Computed values

1. calcium polonide (CaPo) in P63/mmc: r2SCAN+rVV10 formation energy -1.62 eV/atom
2. SrAlGeBO6 in P21/c: r2SCAN formation energy -2.67 eV/atom